Q: What does r²SCAN give for the gallium aluminum nitride GaAlN2 in Pmc21?
A: The mass per unit volume is 4.76 g/cm^3 and the cohesive energy per atom is 5.14 eV per atom.

Task: estimate the r²SCAN result for the Ti-Ni compound Ti2Ni in I4/mmm.
Answer: mass per unit volume 5.92 g/cm^3, ΔE vs. competing phases -10 meV/atom, cohesive energy per atom 4.95 eV per atom and DOS(E_F) 0.67 per eV per atom

Q: What does HSE give for α-RbN3 in I4/mcm?
A: The calculated energy gap is 5.60 eV.

Task: estimate the r²SCAN result for the tantalum iridium silicide TaIrSi in Pnma.
Answer: magnetization M 0.00 μB/atom

Task: estimate the r²SCAN result for Cu2SnTe2S in Cmc21.
Answer: shear modulus of elasticity 24 GPa and E 63.4 GPa

Q: What does HSE give for Be2TeSe in P-4m2?
A: The calculated energy gap is 2.62 eV.

Q: What does r²SCAN give for a (10-11) slab of Zr-Ni-Ga compound ZrNiGa in P-62m (non-spin-polarized)?
A: The surface formation energy is 2.00 J/m2.

Experiment gives Rb2S (Fm-3m) a density of 2.912 g/cm³ (given as specific gravity) and a cohesive energy of 192 kcal/mol, or 2.78 eV per atom (298 K).
Task: estimate the r²SCAN result for the rubidium sulfide Rb2S in Pnma.
Answer: mass per unit volume 3.19 g/cm^3, ΔE vs. competing phases 14 meV/atom and cohesive energy per atom 2.68 eV per atom

Task: estimate the DFT (HSE06) result for the lithium nickel oxide LiNi3O4 in C2/m.
Answer: HSE06 starting-point band gap for G0W0 1.59 eV

Task: estimate the r²SCAN result for the Zr-W-Mo compound ZrWMo in Imma.
Answer: energy released in the reaction with solid sulfur 3.35 eV per S atom and first-step mass gain due to S uptake 8.6 %

Q: What does r2SCANh give for the scandium vanadium oxide Sc4V2O9 in P-3c1?
A: The mean atomic volume is 11.1 Å^3/atom.

Task: estimate the r²SCAN result for a (210)-oriented CsCl-type TiZn surface.
Answer: vacuum work function 4.09 eV

Q: What does HSE give for the aluminum vanadium oxide Al4V2O9 in P-3c1?
A: The magnetization M is 0.00 μB/atom.

Q: What does r2SCAN+rVV10 give for a (102) slab of magnesium mercury cadmium selenide MgHgCd2Se4 in I-42m?
A: The ionization potential (IP) is 6.00 eV.

Task: estimate the r²SCAN result for the manganese germanide Mn5Ge in P-1.
Answer: mean atomic volume 14.3 Å^3/atom

Task: estimate the HSE result for the magnesium zirconium oxide MgZrO3 in R3c.
Answer: formation energy from the elements -3.24 eV per atom

Task: estimate the r²SCAN result for the V-Mn-Al compound V3Mn4Al in Pmmm.
Answer: mass per unit volume 6.12 g/cm^3, ΔE vs. competing phases 3 meV/atom, cohesive energy per atom 4.10 eV per atom and DOS(E_F) 0.35 per eV per atom

Task: estimate the HSE result for Ge5Se4S in R3m.
Answer: calculated direct band gap 0.71 eV

Task: estimate the r2SCAN+rVV10 result for a (11-20) slab of barium tin nitride Ba3SnN in P63/mmc.
Answer: vacuum work function 2.27 eV

Q: What does r2SCAN+rVV10 give for Zn5TeSe4 in I-4?
A: The mean atomic volume is 23.5 Å^3/atom.

Q: What does r²SCAN give for a (100) slab of Ca-Hg compound CaHg8 in I4/mmm?
A: The vacuum work function is 3.99 eV.

In experiments on LiH (Fm-3m), the density is 0.78 g/cm³ (relative density) and the cohesive energy is 2.423 eV per atom (298 K).
Task: estimate the r²SCAN result for rock-salt LiH.
Answer: mass per unit volume 0.82 g/cm^3, ΔE vs. competing phases -126 meV/atom and cohesive energy per atom 2.42 eV per atom

Task: estimate the r²SCAN result for the hafnium titanium antimonide HfTiSb in Pnma.
Answer: mass per unit volume 9.55 g/cm^3, ΔE vs. competing phases -39 meV/atom, cohesive energy per atom 5.12 eV per atom and DOS(E_F) 0.55 per eV per atom

Q: What does r²SCAN give for NaAlSi2O6 jadeite?
A: The magnetization M is 0.00 μB/atom.

Task: estimate the derived from diffusion Monte Carlo on cohesion (with LDA's fixed nodes) and from the RPA on formation and cohesion (on r2SCAN's orbitals) result for the magnesium beryllium telluride MgBeTe2 in I-42d.
Answer: RPA underestimation of the cohesive energy 0.19 eV per atom

Task: estimate the diffusion Monte Carlo on cohesion (with LDA's fixed nodes, against r2SCAN+rVV10) result for AsSCl in P21/c.
Answer: cohesive energy correction ΔE_coh from diffusion quantum Monte Carlo -0.13 eV per atom

Task: estimate the r²SCAN result for a (100) slab of Mn-Fe compound MnFe7 in Fm-3m.
Answer: surface formation energy 2.16 J/m2

Task: estimate the a learned potential, harmonic, on a structure that the potential relaxed and DFT didn't result for the Sc-Ir-In compound Sc2IrIn8 in P4/mmm.
Answer: frequency of the softest zone-centre optic mode with a machine-learning interatomic potential (negative when imaginary) 52 cm⁻¹, maximum phonon frequency at Γ from a machine-learned interatomic potential (no NAC) 204 cm⁻¹, phonon ω_min over cell-doubling q (ML potential, < 0 if imaginary) 24 cm⁻¹, frequency of the most unstable phonon mode with a machine-learned interatomic potential (negative, or 0 if all modes are stable) 0 cm⁻¹, MLIP maximum phonon frequency 217 cm⁻¹ and first moment of the normalised phonon DOS from a machine-learned potential 120 cm⁻¹

Task: estimate the r²SCAN result for the Ti-Rh-Cu compound Ti8RhCu3 in P4/mmm.
Answer: bulk modulus K 142 GPa

Q: What does r²SCAN give for the sodium silicide NaSi in C2/c?
A: The formation energy from the elements is -0.07 eV per atom.

Task: estimate the r²SCAN result for a (0001) slab of titanium manganese germanide Ti2Mn3Ge in P63/mmc.
Answer: vacuum work function 4.00 eV

Q: What does r²SCAN give for the Co-Ir compound Co13Ir2 in P-1?
A: The formation energy from the elements is 0.02 eV per atom.